[HSE06, as a correction to r2SCAN+rVV10] HgCd3Ge2S8 [P-4], (101) facet: ionization energy of the lowest-energy surface (HSE06) = 7.08 eV, E_vac − E_C (HSE06) = 4.21 eV
[DFT-HSE06] BiAl(BO3)2 [C2]: calculated minimum vertical gap between the valence and conduction bands = 6.17 eV
[DFT-HSE06] Be3CdPo4 [I-42m]: calculated bandgap energy = 1.61 eV
[r2SCAN+rVV10] AgAuIn2Te4 [I-42m]: formation enthalpy = -0.28 eV atom⁻¹
[r2SCAN+rVV10] NaTl2SbTe3 [P213]: V/N = 33.8 Å³/atom
[HSEsol] Mg11Hg4GeTe16 [C222]: calculated energy gap including spin-orbit interaction = 0.68 eV, mass per unit volume = 4.93 g/cm3, E_compound − E_competing phases = 37 meV atom⁻¹
[r2SCAN+U] Li2Ni7O8 [P-3m1]: shear modulus of elasticity = 101 GPa, Young modulus = 255 GPa
[DFT-r2SCAN] Mn2Al2Ge [P4/nmm]: net magnetization = 0.00 μB per atom
[DFT-r2SCAN] La5RhS4 [I4/m]: net magnetization = 0.00 μB per atom
[DFT-r2SCAN] Zr6Ge2Si9P [P-1]: shear modulus of elasticity = 82 GPa, Young modulus = 202 GPa
[optB86b-vdW] CuTiSe2 [R3m]: net magnetization = 0.00 μB per atom
[DFT-HSE06] perovskite LaLuO3: formation enthalpy = -3.60 eV atom⁻¹
[the study of a defect (r2SCAN, against HSE06's band edges, with one trapped carrier's self-interaction removed)] InAlS3 [Cc], Be_Al: defect formation energy at mid-gap under the most favorable growth conditions = 0.53 eV
[DFT-r2SCAN] LiCuSb2S4 [Pm], (011) facet: surface energy = 0.18 J/m²
[DFT-r2SCAN] orthorhombic I TiO2: compression modulus = 234 GPa [observed: TiO2 (tetragonal): bulk modulus = 206 GPa (polycrystal, 293 K)]
[DFT-r2SCAN] B37N35 [P1]: V/N = 9.4 Å³/atom
[DFT-r2SCAN] Ti2Ni5Pd [P3m1], (0001) facet, NSP calculation: surface energy = 1.56 J/m²
[r2SCAN+rVV10] NaSrSb [P-62m]: compression modulus = 33 GPa
[DFT-HSE06] Sr2InSb2F [P42/mcm]: calculated minimum vertical gap between the valence and conduction bands = 1.46 eV, calculated energy gap including spin-orbit interaction = 1.16 eV
[r2SCAN+rVV10] MgBe2Te2Se [P3m1]: calculated bandgap energy = 2.41 eV
[r2SCAN+U] Li3FeAl2O6 [I-42d], neutral O vacancy, O-rich: formation energy = 5.94 eV
[r2SCAN+rVV10] B24SbAs23 [P31m], (10-10) facet: surface energy = 1.57 J/m²
[r2SCAN+rVV10] TeO2 [P212121], (110) facet: surface energy = 0.48 J/m²
[DFT-HSE06] (NH4)3Ti4O6F7 [C2]: calculated minimum vertical gap between the valence and conduction bands = 4.28 eV